When Ru3Mn (P2/m) (on the lattice of MnFe3) is calculated with PBEsol, the calculated E_gap is 0.0 eV.

We ran MACE-MPA-0 (machine-learned potential) on Au4In5Ga3 (P-43m) and found that its V/N is 23 Å^3/atom.

When Li2Cu2TiS4 (I-42m) is calculated with r2SCAN, the calculated E_gap is 1.7 eV.

When Zr2HfO6 (C2) (+1.2% uniaxial strain along [100]) is calculated with PBE0@PBE (remark: doubtful: the pseudopotential, basis or grid may have caused an error), the calculated minimum direct band gap is 6.958 eV.

We ran SevenNet-l3i5+D3(BJ) (machine-learned potential) on Ti2LaKO6 (Amm2) (remark: without LO-TO splitting) and found that its highest-frequency Γ mode without LO–TO splitting is 740 cm^-1.

When HgMg4O5 (Immm) is calculated with PBE+D3, the formation energy is -2.2 eV atom⁻¹.

When GeBi3SbSe7 (P3m1) is calculated with LDA, the V/N is 26 Å^3/atom.

We ran RPBE on Sn2BaP2 (I4/mmm) and found that its average DOS within approximately ±0.2 eV of the Fermi level is 0.429 states/eV per atom.

We ran PET-OMat-S (machine-learned potential) on γ''-iron mononitride (+1.6% uniaxial strain along [110], other dimensions held) and found that its strain-induced change in total energy is 2.420 meV atom⁻¹ and its uniaxial stress (tension positive) is 5.260 GPa.

We ran LDA on AuPd3 (Pm-3m) (on the lattice of Cu3Au) (remark: without LO-TO splitting) and found that its highest-frequency Γ mode without LO–TO splitting is 330 cm^-1.

When B6N5As (Cm) (at 4 GPa) is calculated with HSE06@PBE, the calculated E_gap is 1.4 eV.

When In2SiS (R3m) is calculated with LDA, the lowest zone-center optical phonon frequency (negative if imaginary) is 41.58 cm^-1.

We ran PBE on pyrochlore La2Hf2O7 (Fd-3m) and found that its V/N is 14 Å^3/atom.

We ran PBEsol on Ni3Sn4 (C2/m) (-1.5% uniaxial strain along [001], other dimensions held) and found that its average nearest-neighbor distance is 2.553 angstrom, its minimum first-shell distance around Ni is 2.503 angstrom and its longest center-to-vertex distance in the Ni coordination polyhedron is 2.724 angstrom.

We ran PBE on HfPbO2S (P4/mmm) (at 12 GPa) (remark: doubtful) and found that its directional harmonic mean hole mass ⟨1/mh*⟩⁻¹ is 0.184 m0.

When α-cesium tin iodide (Pm-3m) (+2% uniaxial strain along [001]) is calculated with SevenNet-l3i5 (machine-learned potential), the strain-induced change in total energy is 1.884 meV atom⁻¹ and the uniaxial stress (tension positive) is 0.604 GPa.

We ran PBEsol on YSc4N5 (R-3m) and found that its Hill-averaged shear modulus GH is 152.6 GPa, its Young's modulus E in the Hill approximation is 365.5 GPa, its elastic constant C11 is 401.9 GPa, its elastic constant C12 is 101.3 GPa, its elastic constant C13 is 97.18 GPa and its elastic constant C33 is 415.5 GPa.

When Ge3SnS2Te2 (P4/mmm) (at 2 GPa) is calculated with PET-OMAD-S (machine-learned potential), the V/N is 23 Å^3/atom.

When MnTaB2 (Amm2) is calculated with optB88-vdW, the average DOS within approximately ±0.2 eV of the Fermi level is 0.556 states/eV per atom, the ⟨vF⟩ is 3.034 10⁵ m/s, the spin polarization around the Fermi energy is 34.82 % and the maximum atom-resolved spin moment is 1.663 Bohr magnetons.

In the lab, WGe2 (β, C11b MoSi2-type, I4/mmm) shows a = 3.32, c = 8.192 Å (high-pressure synthesised phase). In the lab, unstrained WGe2 (MoSi2 type, I4/mmm) shows a density of 12.1 g/cm³ (X-ray density, Ge-rich limit of homogeneity range, X-ray powder diffraction). We ran PBEsol on tungsten digermanide (WGe2) (I4/mmm) (-0.5% biaxial strain in the (100) plane) and found that its unit-cell parameter c is 8.155 angstrom, its density is 12.28 g cm⁻³, its average nearest-neighbor distance is 2.668 angstrom, its minimum first-shell distance around W is 2.688 angstrom, its longest center-to-vertex distance in the W coordination polyhedron is 2.748 angstrom and its (100) out-of-plane strain is 0.337 %.

We ran r2SCAN on Al4GaInAs6 (C222) (+2.4% biaxial strain in the (001) plane, other dimensions held) and found that its electron band mass is 0.09 m0.

We ran SevenNet-l3i5+D3(BJ) (machine-learned potential) on HZO (HfZrO4) (P-4m2) and found that its V/N is 11 Å^3/atom.

When magnesium tantalate (MgTa2O6) (P-421m) is calculated with RPBE (remark: doubtful: it includes the strain energy of another functional's geometry), the total-energy difference E − E(ordered P42/mnm) is 18.32 meV atom⁻¹.

When InGaAlAs3 (P3m1) is calculated with PET-OMat-S (machine-learned potential), the Hill-averaged shear modulus GH is 31.89 GPa, the Young's modulus E in the Hill approximation is 80.60 GPa, the elastic constant C11 is 104.1 GPa, the elastic constant C12 is 34.99 GPa, the elastic constant C13 is 29.94 GPa and the elastic constant C33 is 113.9 GPa.